DFT results

Crystal & System & Method & Remark & Result \\
\hline
amorphous SiO2 with 4.1 OH per nm² & reaction [C2H3O2]* + Hf(NO3)4 → NO3* + [C2H3O2]Hf(NO3)3 at a full inhibitor layer of acetic acid (bound by AcOH + OH* → C2H3O2* + H2O; 3.4 per nm²), less one molecule per cell,, 1.45 nm² cell, gas at 10 Pa & transition-state theory on HSE06-D3(BJ)//r²SCAN+rVV10 & not checked against measurements; one patch of a glass that a learned potential made; the slab has a lower form; with estimated vibrations & common logarithm of the net per-site reaction rate in s⁻¹ at 150 °C, competition from other reactions ignored -15.1; common logarithm of the net per-site reaction rate in s⁻¹ at 250 °C, competition from other reactions ignored -12.8; common logarithm of the net per-site reaction rate in s⁻¹ at 350 °C, competition from other reactions ignored -11.2 \\
clean (110) surface of tungsten & reaction BuNH2 → C4H10N* + H* (by N-H scission; BuNH2 = butylamine), cell footprint 1.13 nm², gas pressure set to 10 Pa & transition-state theory on r²SCAN+rVV10 & this method missed its lab check on sticking probabilities; with estimated vibrations & common logarithm of the net per-site reaction rate in s⁻¹ at 150 °C, competition from other reactions ignored 2.8; common logarithm of the net per-site reaction rate in s⁻¹ at 250 °C, competition from other reactions ignored 4.2; common logarithm of the net per-site reaction rate in s⁻¹ at 350 °C, competition from other reactions ignored 4.4; common logarithm of the net per-site reaction rate in s⁻¹ at 450 °C, competition from other reactions ignored 4.3 \\
amorphous Si3N4 with 4.3 NH2 and 4.3 NH per nm² & reaction N-H* + HfCp(NMe2)3 → N-Hf(C5H5)(NMe2)2* + HNMe2 (HfCp(NMe2)3 = (cyclopentadienyl)tris(dimethylamido)hafnium) at a full inhibitor layer of hexafluoroacetylacetone (enol) (bound by Hhfac + NH2* → C5HO2F6* + NH3; 1.7 per nm²), 1.16 nm² cell, gas at 10 Pa & transition-state theory on optB88-vdW//r²SCAN+rVV10 & not checked against measurements; a spectator ligand has slipped on or left its metal; an unconfirmed saddle; its edge-sharing tetrahedra may be unusually reactive; one patch of a glass that a learned potential made; the separated products may be too high; the slab has a lower form; with estimated vibrations & common logarithm of the net per-site reaction rate in s⁻¹ at 150 °C, competition from other reactions ignored -19.8; common logarithm of the net per-site reaction rate in s⁻¹ at 250 °C, competition from other reactions ignored -16.9; common logarithm of the net per-site reaction rate in s⁻¹ at 350 °C, competition from other reactions ignored -14.8 \\
amorphous Al$_{2}$O$_{3}$ film surface with an areal OH density of 7.2/nm² & reaction CH3S* + H* → MeSH at a full inhibitor layer of methanethiol (bound by MeSH + OH* → CH3S* + H2O; 4.5 per nm²), A = 1.11 nm² per cell & transition-state theory on ωB97M-V//r²SCAN+rVV10 & r2SCAN+rVV10 missed its lab check on layers' densities and losses; an unconfirmed saddle; one patch of a glass that a learned potential made; the slab has a lower form; with estimated vibrations & common logarithm of the net per-site reaction rate in s⁻¹ at 150 °C, competition from other reactions ignored -3.6; common logarithm of the net per-site reaction rate in s⁻¹ at 250 °C, competition from other reactions ignored 0.3; common logarithm of the net per-site reaction rate in s⁻¹ at 350 °C, competition from other reactions ignored 2.9; common logarithm of the net per-site reaction rate in s⁻¹ at 450 °C, competition from other reactions ignored 4.8 \\
clean (0001) surface of ruthenium & reaction RuO4 → RuO3* + O* at a full inhibitor layer of benzenethiol (bound by PhSH → C6H5* + S* + ½ H2; 1.9 per nm²), cell footprint 1.57 nm², gas pressure set to 10 Pa & transition-state theory on r²SCAN+rVV10 & not checked against measurements; other bonds change too; with estimated vibrations & common logarithm of the net per-site reaction rate in s⁻¹ at 150 °C, competition from other reactions ignored 4.3; common logarithm of the net per-site reaction rate in s⁻¹ at 250 °C, competition from other reactions ignored 4.3; common logarithm of the net per-site reaction rate in s⁻¹ at 350 °C, competition from other reactions ignored 4.2 \\